Calculated properties

MGGAC gives monoclinic Ba2 La1 Nb1 O6 (C2/m) (remark: doubtful) a direction-averaged hole mass mh (harmonic mean) of 3.113 m_0. DFT-HSE06 gives monoclinic Ba1 Cl2 Hg1 O2 Pb1 (Cm) (keeping the BaPbHgO2Br2 lattice) a theoretical bandgap of 4.06 eV.